DFT results

Formula & Case & Theory & Mixing energy relative to isostructural InGa5Te5Se and AlGa5Te5Se sheets [meV per atom] \\
\hline
AlGa10InSe2Te10 & atomically thin sheet & PET-OMAD-S+D3(BJ) (machine-learned potential) & 0.028 \\